DFT results

At the MACE-MPA-0 (machine-learned potential) level, hexagonal Hf2GaP (P63/mmc) shows a frequency of the lowest Γ-point optical mode (negative values denote imaginary frequencies) of 58.81 cm⁻¹.

At the MACE-MPA-0+D3(BJ) (machine-learned potential) level, triclinic CuAlCOCl4 (P-1) (remark: doubtful) shows a formation energy of -1.19 eV atom⁻¹.

At the r2SCAN level, Nb4Pt (Fmmm) (on the lattice of Nb4Ni) shows an average nearest-neighbor distance of 2.731 Å and an average nearest-neighbor distance at the 12-coordinate Pt site of 2.829 Å.

At the HSE06+D3 level, gamma-indium monoselenide (R3m) shows a calculated band gap of 1.22 eV. When it is measured, the band gap is 1.29 eV (γ).